Simulation summary

Formula, Symmetry, Functional, Cell volume per atom [Å³ per atom]
Sr₃CaO₁₂, C2, hybrid DFT (HSE06), 13.9